## tetragonal Th2MgGa2 (space group P4/mbm), (1 0 0) surface plane
r²SCAN results
surface formation energy: 1.41 J/m²

## monoclinic Sr3Ga2P4 (space group C2/c)
HSE06 results
calculated direct gap E_g^dir: 1.85 eV